We ran PET-OMat-S (machine-learned potential) on NiSiSe in Pca21 and found that its formation energy from the elements is -0.31 eV/atom. When a neutral N vacancy (6-fold site) in ScZr6N8 in Fm-3m (30-atom cell, from the pure elements) is calculated with DFT-r2SCAN, the defect formation energy is 4.38 eV. When Pd2LaSbP in P4/nmm is calculated with DFT-PBEsol, the G_Hill is 39.66 GPa, the E_Hill is 107.3 GPa, the second-order elastic constant C11 is 172.9 GPa, the second-order elastic constant C12 is 97.83 GPa, the second-order elastic constant C13 is 89.69 GPa and the second-order elastic constant C33 is 191.4 GPa. We ran DFT-PBEsol on the neutral silver vacancy (site 1 of 2) in Ag2CaTeSe4 in Imma (supercell size: 32 atoms) and found that its electronic density of states near the Fermi level (within about 0.4 eV) is 0.447 states/eV per atom. We ran PET-OMat-S (machine-learned potential) on a (100) slab of strontium palladium silver arsenide (SrPdAgAs2) in P4/nmm (film thickness 6.6 Å) and found that its specific surface energy is 0.69 J m⁻². We ran DFT (LDA) on a gallium-for-molybdenum substitution in A15 Mo3Si (1 of 24 replaced) and found that its electronic density of states near the Fermi level (within about 0.4 eV) is 0.504 states/eV per atom. When cadmium zinc sulfide (Cd4ZnS5) in R3m is calculated with DFT (LDA), the calculated Eg is 1.09 eV. We ran r2SCAN+SOC on a (101) slab of tantalum niobium carbide (TaNbC2) in I41/amd (film thickness 8.0 Å) and found that its electronic density of states near the Fermi level (within about 0.2 eV) is 0.350 states/eV per atom. When an arsenic-for-selenium substitution (site 1 of 3) in beryllium zinc selenide (Be2ZnSe3) in Cc (1 of 18 replaced) is calculated with DFT-r2SCAN, the calculated largest energy gap near the Fermi level is 2.497 eV and the calculated HOMO-LUMO energy gap ΔEHL is 0.230 eV. We ran DFT-r2SCAN on the (010) surface of Ca3Al2Si2 in Immm (4.5 Å film) and found that its electronic density of states near the Fermi level (within about 0.2 eV) is 0.823 states/eV per atom. When a neutral Cu vacancy (site 2 of 3) in RhPd4Cu5 in P4/mmm (40-atom cell, from the pure elements) is calculated with DFT-PBEsol, the defect formation energy is 1.37 eV. We ran PBEsol+D3 on sodium lithium oxide (Na3LiO4) in Cm (remark: doubtful: the cell and its end members may not have kept one structure) and found that its mixing enthalpy with respect to C2/m LiO and C2/m NaO is 44.01 meV per atom. We ran HISS+SOC on a (110) slab of Pt-Pd-Cu compound PtPdCu2 in Fm-3m (film thickness 8.4 Å) (remark: doubtful) and found that its electronic density of states near the Fermi level (within about 0.2 eV) is 0.413 states/eV per atom. We ran DFT-r2SCAN on a neutral scandium-on-zinc antisite defect in scandium zinc chromium oxide (ScZnCrO4) in Imma (supercell size: 28 atoms) and found that its mean radial displacement of the defect's first coordination shell (positive outward) is -0.001 Å and its maximum change in position of a host atom is 0.047 Å. We ran DFT (LDA) on copper nickel germanide (Cu2Ni3Ge2) in R-3m and found that its electronic density of states near the Fermi level (within about 0.2 eV) is 0.448 states/eV per atom. When VZrSi2O7 in C2 is calculated with revTPSS, the maximum local spin moment is 2.569 Bohr magnetons. When a (110) slab of indium tin sulfide (In2SnS) in I-42d (film thickness 6.6 Å) is calculated with DFT-HSE06, the valence band maximum below the vacuum level is 4.64 eV. When a (001) slab of HfTlSe2Cl in P21/m (film thickness 8.5 Å) is calculated with DFT-HSE06, the valence band maximum below the vacuum level is 6.22 eV. When the Ca-Pd-Zn compound CaPd2Zn2 in I4/mmm is calculated with DFT-r2SCAN, the V/N is 18.5 Å3/atom. When a (010) slab of Mg-La-Pt-Cu compound Mg4La2PtCu in Amm2 (film thickness 6.5 Å) is calculated with DFT-r2SCAN, the specific surface energy is 1.00 J m⁻². We ran DFT-PBEsol on beryllium zinc selenide (Be2Zn3Se5) in R3m and found that its V/N is 20.2 Å3/atom. When BiZn4Sr4As3F4 in I4mm is calculated with SevenNet-0 (machine-learned potential), the G_Hill is 17.35 GPa, the E_Hill is 46.50 GPa, the Γ-point frequency of the computational cell's topmost phonon branch is 272.6 cm^-1, the mixing enthalpy with respect to P4/nmm SrZnBiF and P4/nmm SrZnAsF is 9.109 meV per atom, the ν_VRH is 0.340 and the longitudinal sound speed in the polycrystalline material is 3.572 km/s. When Mg2Rb4IClBr6 in C2/m is calculated with DFT-PBEsol, the average electron effective mass is 0.35 m_0. We ran DFT-r2SCAN on Te substituting for P (next to 2 Al and 2 B) in GaAl3B2P6 in C2 (1 in 18) and found that its cell length a is 5.173 Å, its cell length b is 15.93 Å, its unit cell dimension c is 5.172 Å, its average distance from the impurity site to the 4 nearest atoms is 2.495 Å and its volumetric strain based on volume per atom is 2.193 %. When Cs2KRbHg2Te2 in P4222 is calculated with MACE-MPA-0 (machine-learned potential), the Γ-point frequency of the computational cell's topmost phonon branch is 97.42 cm^-1 and the mixing enthalpy with respect to P4222 CsRbHgTe and P4222 CsKHgTe is 5.046 meV per atom. When a phosphorus-for-tellurium substitution in silver gallium telluride (Ag3GaTe4) in I-42m (1 of 16 replaced) is calculated with HSE12, the electronic density of states near the Fermi level (within about 0.4 eV) is 0.494 states/eV per atom. When a silicon-for-carbon substitution in uranium rhodium carbide (U2RhC2) in I4/mmm (1 of 10 replaced) is calculated with PBEsol+SOC (remark: doubtful), the electronic density of states near the Fermi level (within about 0.4 eV) is 1.784 states/eV per atom, the cell spin magnetic moment is 5.089 Bohr magnetons, the maximum local spin moment is 0.996 Bohr magnetons and the maximum absolute local orbital moment is 0.999 Bohr magnetons. We ran HISS on In2GaTeSe2 in Cm and found that its calculated Eg is 1.53 eV. When a silver-for-manganese substitution in beta-Al9Mn3Si (1 of 6 replaced) is calculated with MS0 (remark: doubtful: the moment doesn't fit the electron count, so bands are partly filled on this k-mesh), the cell spin magnetic moment is 8.22 Bohr magnetons and the maximum local spin moment is 1.939 Bohr magnetons. We ran GAM on the V-W-Cr compound V3W3Cr2 in Immm and found that its electronic density of states near the Fermi level (within about 0.2 eV) is 0.685 states/eV per atom. When In5P4Sb in Cm is calculated with PBE0+SOC, the calculated largest energy gap near the Fermi level is 1.258 eV and the calculated HOMO-LUMO energy gap ΔEHL is 1.258 eV. We ran HSEsol on a (11-20) slab of cesium silver tin chloride (CsAgSnCl6) in P312 (film thickness 10.2 Å) and found that its calculated smallest valence-to-conduction band gap at the same k-point is 2.643 eV.